Simulation summary

Si$_{7}$H$_{10}$ (space group R3)
functional: DFT (r2SCAN)
formation energy from the elements: 0.06 eV atom⁻¹

Mn$_{3}$WB$_{4}$ (space group Pm)
functional: DFT (r2SCAN)
formation energy from the elements: -0.44 eV atom⁻¹

VBi$_{2}$O$_{5}$ (space group I4mm)
functional: r2SCAN+U
formation energy from the elements: -1.77 eV atom⁻¹

K2NiVF6 (space group P4/mmm)
functional: r2SCAN+U+rVV10
formation energy from the elements: -2.88 eV atom⁻¹

MnBr$_{2}$ (space group P$\bar{3}$m1)
functional: r2SCAN+rVV10
formation energy from the elements: -1.19 eV atom⁻¹
lab value: MnBr2 (trigonal, P-3m1): formation enthalpy -379 kJ/mol, or -1.31 eV/atom (298 K)

Pt$_{2}$RhTa (space group Cmcm)
functional: DFT (r2SCAN)
formation energy from the elements: -0.75 eV atom⁻¹

Fe$_{2}$NaO$_{4}$ (space group P$\bar{1}$)
functional: DFT (r2SCAN)
formation energy from the elements: -1.60 eV atom⁻¹

Sn$_{2}$SrBa$_{3}$O$_{8}$ (space group Amm2)
functional: DFT (r2SCAN)
formation energy from the elements: -2.61 eV atom⁻¹

AuLaSb$_{2}$ (space group P4/nmm)
functional: DFT (r2SCAN)
formation energy from the elements: -0.87 eV atom⁻¹

Al$_{7}$O$_{3}$N$_{5}$ (space group R3m)
functional: DFT (r2SCAN)
formation energy from the elements: -2.11 eV atom⁻¹

TiTaTc (space group I4mm)
functional: DFT (r2SCAN)
formation energy from the elements: -0.42 eV atom⁻¹

RhCuS$_{2}$ (space group P3m1)
functional: DFT (r2SCAN)
formation energy from the elements: -0.41 eV atom⁻¹

AgCs$_{2}$PS$_{4}$ (space group P$\bar{1}$)
functional: r2SCAN+rVV10
formation energy from the elements: -0.93 eV atom⁻¹

Cr$_{2}$FeNaO$_{8}$ (space group C2/m)
functional: r2SCAN+U
formation energy from the elements: -1.77 eV atom⁻¹

Mn$_{5}$Rb$_{3}$O$_{12}$ (space group P$\bar{1}$)
functional: DFT (r2SCAN)
formation energy from the elements: -1.95 eV atom⁻¹

TaLuPb$_{2}$O$_{6}$ (space group Fm$\bar{3}$m)
functional: DFT (r2SCAN)
formation energy from the elements: -2.54 eV atom⁻¹

FeO$_{2}$H (space group Pca2$_{1}$)
functional: DFT (r2SCAN)
formation energy from the elements: -1.44 eV atom⁻¹
lab value: FeO2H (goethite, Pnma): formation enthalpy -568.2 kJ/mol, or -1.472 eV/atom (298 K)

Ti$_{2}$LaNaO$_{6}$ (space group Pmma)
functional: DFT (PBE)
formation energy from the elements: -3.03 eV atom⁻¹

MgCsSb (space group P6$_{3}$/mmc)
functional: r2SCAN+rVV10
formation energy from the elements: -0.62 eV atom⁻¹

Hf$_{4}$Cs$_{2}$O$_{9}$ (space group C2/m)
functional: r2SCANh
formation energy from the elements: -3.36 eV atom⁻¹

Rb$_{3}$As$_{7}$ (space group Cc)
functional: r2SCAN+rVV10
formation energy from the elements: -0.44 eV atom⁻¹

IrNaRbO$_{4}$ (space group P2/c)
functional: DFT (r2SCAN)
formation energy from the elements: -1.27 eV atom⁻¹

Na2ZnSiS4 (space group Pmn21)
functional: r2SCAN+rVV10
formation energy from the elements: -1.07 eV atom⁻¹

RhSCl (space group P63mc)
functional: r2SCAN+D4
formation energy from the elements: -0.78 eV atom⁻¹